Calculated properties

[DFT-PBEsol] CrMoS6 (P4/mmm), at 4 GPa (remark: doubtful): average DOS within approximately ±0.2 eV of the Fermi level = 0.948 states/eV per atom
[DFT-PBEsol] RuCoPtSi6 (P3m1, No. 156), [1-100], [0001] shear strain component = +0.75%: average DOS within approximately ±0.2 eV of the Fermi level = 0.379 states/eV per atom, strain energy = 1.868 meV per atom, shear stress σ_s = 0.315 GPa
[DFT (LDA)] HfZr4CN4 (R-3m, No. 166): average DOS within approximately ±0.2 eV of the Fermi level = 0.300 states/eV per atom
[PBEsol+D3(BJ)] AuSn2Sb2 (C222, No. 21), uniaxial [100] strain of -1.5%: average DOS within approximately ±0.2 eV of the Fermi level = 0.471 states/eV per atom